Computed values

Formula	Case	Method	Remark	Binding energy Eb of the ruthenium 3d5/2 level with respect to the Fermi energy after calibration to one experimental line [eV]	Ru 3d5/2 BE shift from the substrate signal [eV]
Ru(0001), with a quarter layer of O in hcp hollows (2×2)	surface Ru atom (bonded to H, O and 9 Ru; 1.1 Å below the adsorbate-free surface's top heavy atom) beside the adsorbed product of the step Ru(EtCp)2 → C14H17Ru* + H* (Ru(EtCp)2 dissociates at a C-H bond of an ethyl's CH3), coverage 0.99 per nm²	PBEsol ΔSCF on r²SCAN+rVV10 geometries	its lab check passed, but had no case like this; the product may have lower forms	279.97	-0.02